Simulation summary

## reaction Al(N(CH3)2)(Me-amd)* → Al(N(CH3)2)* + Me-amd* on Al/Cu-terminated η2-CuAl(001) (axes b < c < a), Me-amd: N,N'-dimethylacetamidinate
rev-vdW-DF2 results
remark: the saddle has no imaginary mode on a rigid slab; DFT didn't follow the whole path
d_TS(Al-N), breaking bond: 2.10 Å
transition-state net Bader charge of the adsorbate: -0.56 e
ZPE correction to the forward barrier: 0.04 eV